Task: estimate the DFT (r2SCAN) result for Y2Pd5Ga5 (Pmmm).
Answer: heat of formation -0.8 eV per atom

Task: estimate the DFT (r2SCAN) result for BaPuO4(OH)·H2O (P-1).
Answer: heat of formation -2.1 eV per atom

Q: What does DFT (r2SCAN) give for KSc(SeO3)2 (Pnma)?
A: The heat of formation is -1.9 eV per atom.

Q: What does r2SCAN+rVV10 give for NaNpI4 (C2/m)?
A: The heat of formation is -1.4 eV per atom.